DFT results

At the r2SCAN with a full core hole level, an O atom (neighbours In at 2.07 Å (which has 6 O), In at 2.12 Å (6 O), In at 2.21 Å (6 O)) in amorphous InGaZnO4 (defect-free, quenched sample 6, 1 eV broadening, energy scale calibrated to ZnO's measured peak) (remark: such values missed their lab check; a learned potential made the glass) shows an O K-edge absorption onset at a cross section of 0.25 Mb of 531.27 eV, an O K-edge XAS intensity-weighted average energy (IWAE, 528–548 eV) of 537.88 eV, a location of the 1st of 2 maxima in the O K-edge absorption cross-section of 533.1 eV and an O K-edge XAS peak position (peak 2 of 2) of 537.2 eV.
At the HSE06-D3(BJ)//r2SCAN+rVV10 level, (cyclopentadienyl)tris(dimethylamido)hafnium adsorbed on a full inhibitor layer of benzenethiol (bound by PhSH + NH2* → C6H5S* + NH3; 3.4 per nm²), less one molecule per cell, on a-Si₃N₄ with an areal density of 4.3 per nm² for NH₂ and 4.3 per nm² for NH (simulation cell cross-section 1.16 nm²) (remark: not checked against measurements; one patch of a glass that a learned potential made; the slab has a lower form) shows a molecular ΔE_ads (negative for binding) of -0.91 eV.